{"compound": "Ge₂Si₃Sn₂", "space_group": "R3m", "system": "-1.6% equibiaxial strain in (0001)", "method": "r2SCAN", "relative change in the (0001) interplanar spacing [%]": 0.664}
{"compound": "Mo₄SeTe₇", "space_group": "P3m1", "system": "-2.4% equibiaxial strain in (0001)", "method": "r2SCAN+rVV10", "relative change in the (0001) interplanar spacing [%]": 1.277}